- Li3Cd [Fm-3m]: SCAN density of states N(E) averaged over approximately E_F ± 0.2 eV 0.431 states/eV per atom, Fermi velocity averaged over the Fermi surface 8.116 10⁵ m/s
- Nb2S3Se [P3m1], -2% biaxial strain in the (0001) plane: r2SCAN density of states N(E) averaged over approximately E_F ± 0.2 eV 0.826 states/eV per atom
- SmY2O4Cl [P4/mmm]: PBEsol density of states N(E) averaged over approximately E_F ± 0.2 eV 0.747 states/eV per atom, degree of spin polarisation around E_F 100 %, largest on-site spin moment 5.097 μ_B
- TiMoRu3Co3 [P4mm]: TPSS density of states N(E) averaged over approximately E_F ± 0.2 eV 1.148 states/eV per atom
- tantalum trialuminide [I4/mmm]: PBE density of states N(E) averaged over approximately E_F ± 0.2 eV 0.391 states/eV per atom
- ordered Ta0.5Nb0.5N [Pmma], uniaxial [010] strain of -1%: vdW-DF density of states N(E) averaged over approximately E_F ± 0.2 eV 0.178 states/eV per atom
- Ru3NiCuAl3 [Amm2], +0.5% equibiaxial strain in (001): PBE density of states N(E) averaged over approximately E_F ± 0.2 eV 0.941 states/eV per atom, ΔE vs. the undeformed cell 0.709 meV per atom, mean in-plane stress (negative in compression) 1.759 GPa
- B2 NiMn [Pm-3m], [001]–[110] shear strain: +4.5%: rSCAN density of states N(E) averaged over approximately E_F ± 0.2 eV 0.536 states/eV per atom, degree of spin polarisation around E_F -40.89 %, largest on-site spin moment 3.828 μ_B, ΔE vs. the undeformed cell 9.221 meV per atom, shear stress 5.294 GPa
- TiSeTe [P-3m1]: RPBE density of states N(E) averaged over approximately E_F ± 0.2 eV 0.440 states/eV per atom
- LaZrBr2, two-dimensional (2D) nanosheet, +3.6% in-plane biaxial strain: PBEsol density of states N(E) averaged over approximately E_F ± 0.2 eV 1.229 states/eV per atom
- IrMnSb [F-43m], at the lattice parameters of NiMnSb: PBEsol density of states N(E) averaged over approximately E_F ± 0.2 eV 0.337 states/eV per atom, Fermi velocity averaged over the Fermi surface 4.984 10⁵ m/s, degree of spin polarisation around E_F 99.71 %, G_Hill 44.94 GPa, Hill-averaged Young's modulus 127.7 GPa, stiffness matrix element C11 319.6 GPa
- TaMoS3Se [P3m1], +1% biaxial strain in the (0001) plane: optB88-vdW density of states N(E) averaged over approximately E_F ± 0.2 eV 0.451 states/eV per atom